* H<sub>18</sub>Mg<sub>8</sub>Os<sub>3</sub>Sn in Pm-3m, No. 221: r2SCAN meta-GGA magnetic moment per atom 0.00 μ_B/atom
* Cs3Cu4Se4 in P2/m: DFT (PBE) magnetic moment per atom 0.00 μ_B/atom
* Br<sub>2</sub>F<sub>2</sub>Sn in P4/mmm, No. 123: rev-vdW-DF2 magnetic moment per atom 0.00 μ_B/atom
* BaN<sub>2</sub>O<sub>2</sub>Si<sub>2</sub> in Cmc2<sub>1</sub>, No. 36: r2SCAN meta-GGA magnetic moment per atom 0.00 μ_B/atom
* CaCuI<sub>6</sub>Y in P312, No. 149: r²SCAN+rVV10 magnetic moment per atom 0.00 μ_B/atom
* Pd<sub>2</sub>SbY<sub>5</sub> in I4/mcm, No. 140: r2SCAN meta-GGA magnetic moment per atom 0.00 μ_B/atom
* BO<sub>3</sub>Tl in Cmcm, No. 63: r²SCAN+rVV10 magnetic moment per atom 0.00 μ_B/atom
* ThGeTe in P4/nmm: r2SCAN meta-GGA magnetic moment per atom 0.00 μ_B/atom
* CeFS in P4/nmm, No. 129: r2SCAN meta-GGA (remark: the magnetic order is undecided) magnetic moment per atom 0.33 μ_B/atom
* Ni2NbAl in Fm-3m: r2SCAN meta-GGA magnetic moment per atom 0.00 μ_B/atom
* AsF<sub>9</sub>Pb in C2/c, No. 15: optB86b-vdW magnetic moment per atom 0.00 μ_B/atom
* AlLiS<sub>2</sub> in P1, No. 1: r2SCAN meta-GGA magnetic moment per atom 0.00 μ_B/atom